crystal	space group	functional	result	measured
ordered Mg₀.₅Cd₀.₅Te	P3m1	r²SCAN	refractive indices for light polarised (across c) 2.454; refractive indices for light polarised (along c) 2.451	-
CsDySiS₄	P2₁2₁2₁	r²SCAN and r²SCAN+rVV10	refractive indices for light polarised (along a) 2.161; refractive indices for light polarised (along b) 2.120; refractive indices for light polarised (along c) 1.953	-
CaLaAsTe	R3m	r²SCAN and r²SCAN+rVV10	refractive indices for light polarised (across c) 2.974; refractive indices for light polarised (along c) 2.850	-
BaCuAsS4	I-4	r²SCAN and r²SCAN+rVV10	refractive indices for light polarised (across c) 2.586; refractive indices for light polarised (along c) 2.401	-
CuAu-ordered GaAs₀.₅P₀.₅	-	r²SCAN	refractive indices for light polarised (across c) 3.210; refractive indices for light polarised (along c) 3.214	-
MgS	R3m	r²SCAN	refractive indices for light polarised (across c) 1.934; refractive indices for light polarised (along c) 1.948	MgS (B1, Fm-3m): refractive index = 2.271 (at 589 nm)
La₃Zn₃Ge₂SbO₁₄	P321	r²SCAN	refractive indices for light polarised (across c) 1.927; refractive indices for light polarised (along c) 1.939	-
Zn₅In₂S₈	I4̄m2	r²SCAN	refractive indices for light polarised (across c) 2.356; refractive indices for light polarised (along c) 2.362	-
Ca12Al14O33	I-4	r²SCAN	refractive indices for light polarised (across c) 1.635; refractive indices for light polarised (along c) 1.642	Ca12Al14O33 (I-43d): refractive index = 1.608 (at 589 nm); Ca12Al14O33 (cubic, I-43d): refractive index = 1.616 (anhydrous)
ordered Mg₀.₅Hg₀.₅S	P3m1	r²SCAN	refractive indices for light polarised (across c) 2.424; refractive indices for light polarised (along c) 2.332	-
CaGeSeO₆	P312	r²SCAN	refractive indices for light polarised (across c) 1.900; refractive indices for light polarised (along c) 1.726	-
In₇Te₁₀	R32	r²SCAN and r²SCAN+rVV10	refractive indices for light polarised (across c) 2.865; refractive indices for light polarised (along c) 2.976	-
ZrS2	P63mc	r²SCAN	refractive indices for light polarised (across c) 3.070; refractive indices for light polarised (along c) 2.178	ZrS2 (P-3m1): refractive index = 3.14 (in the basal plane), refractive index = 1.74 (along c)
wurtz-stannite Li₂CdGeO₄	-	r²SCAN	refractive indices for light polarised (along a) 1.845; refractive indices for light polarised (along b) 1.770; refractive indices for light polarised (along c) 1.826	-
Ag₂CdSiSe₄	I4̄2m	r²SCAN and r²SCAN+rVV10	refractive indices for light polarised (across c) 2.680; refractive indices for light polarised (along c) 2.698	-
weberite-type Ho₃TaO₇	-	r²SCAN	refractive indices for light polarised (along a) 2.065; refractive indices for light polarised (along b) 2.067; refractive indices for light polarised (along c) 2.022	-
ordered AgInTe₀.₅S₁.₅	C2	r²SCAN	refractive indices for light polarised (at θ = 63° from z and φ = 180° from x) 2.696; refractive indices for light polarised (along b) 2.716; refractive indices for light polarised (at θ = 27° from z and φ = 0° from x) 2.758	-
chalcopyrite copper aluminum diselenide	I4̄2d	r²SCAN	refractive indices for light polarised (across c) 2.643; refractive indices for light polarised (along c) 2.630	refractive index = 2.4969 (at 1500 nm, in the basal plane), refractive index = 2.4533 (at 5000 nm, along c)
Na₂Mo₃Te₃O₁₆	C2	r²SCAN	refractive indices for light polarised (along b) 1.984; refractive indices for light polarised (at θ = 84° from z and φ = 0° from x) 2.061; refractive indices for light polarised (at θ = 6° from z and φ = 180° from x) 2.094	-
Ba₂AgCuS₂F₂	P4̄m2	r²SCAN	refractive indices for light polarised (across c) 2.286; refractive indices for light polarised (along c) 2.008	-
ZnGa₂Te₃Se	P1	r²SCAN	refractive indices for light polarised (at θ = 59° from z and φ = −49° from x) 2.869; refractive indices for light polarised (at θ = 80° from z and φ = 47° from x) 2.942; refractive indices for light polarised (at θ = 33° from z and φ = 152° from x) 2.980	-
InAlSeS2	Cmc21	r²SCAN and r²SCAN+rVV10	refractive indices for light polarised (along a) 2.488; refractive indices for light polarised (along b) 2.282; refractive indices for light polarised (along c) 2.496	-
In₂Te₂Se	I4₁md	r²SCAN	refractive indices for light polarised (across c) 2.484; refractive indices for light polarised (along c) 2.388	-
ordered AgGaTe₁.₅S₀.₅	C2	r²SCAN	refractive indices for light polarised (at θ = 67° from z and φ = 180° from x) 2.981; refractive indices for light polarised (along b) 3.003; refractive indices for light polarised (at θ = 23° from z and φ = 0° from x) 3.012	-